Simulation summary

rhombohedral ScBi2GaO6 in R3 / DFT (PBEsol) / lattice constant a 5.616 Å / lattice constant c 14.02 Å